Simulation summary

Ca3MgS3O [Amm2, no. 38] by PBEsol => volume 20.4 A^3/atom